{"formula": "low-density a-InGaZnO4 model with ρ = 4.75 g·cm⁻³", "case": "O atom (bonded to 1 In, 1 Ga and 1 Zn; 3.52 Å from the defect) at an O vacancy holding two H (charge 0; as two H on metals; the missing O was bonded to 2 In, 1 Ga and 1 Zn; nearest metals Zn at 2.0 Å, Ga at 2.4 Å, In at 2.5 Å, In at 2.5 Å and Ga at 3.3 Å)", "xc": "LAK on r2SCAN geometries", "remark": "such values missed their lab check; a learned potential made the glass", "quadrupole coupling C_Q of ¹⁷O [MHz]": 4.20}